CdMg4ZnO6 in Cm by r2SCAN => heat of formation -2.40 eV per atom
HfZr4Zn5 in P4/mmm by PBEsol => heat of formation -0.28 eV per atom
Zr4CN3 in P-3m1 by LDA (remark: doubtful: it includes the strain energy of another functional's geometry) => heat of formation -1.83 eV per atom
Sc3RhCu2Al3 in P-62m by vdW-DF3-opt1 (remark: doubtful: it includes the strain energy of another functional's geometry) => heat of formation -0.63 eV per atom
Zr2AuAg in P4mm by r²SCAN+SOC => heat of formation -0.39 eV per atom
VTaGe in P-62m by rSCAN (remark: doubtful: it includes the strain energy of another functional's geometry) => heat of formation -0.43 eV per atom
Y4SnSbS2 in P2/m by HSE06 => heat of formation -1.62 eV per atom
BeZnSnGeP4 in I-4 by PET-OMAD-S (machine-learned potential) => heat of formation -0.21 eV per atom
Au12Cu3Zn in P4/mmm by r²SCAN+SOC => heat of formation -0.06 eV per atom
Sc4C2Bi in R-3m by HSE06 => heat of formation -0.69 eV per atom
Hf12TeS3 in P1 by SevenNet-l3i5 (machine-learned potential) => heat of formation -0.66 eV per atom
Ta4NbC4 in I4/m by PBEsol => heat of formation -0.70 eV per atom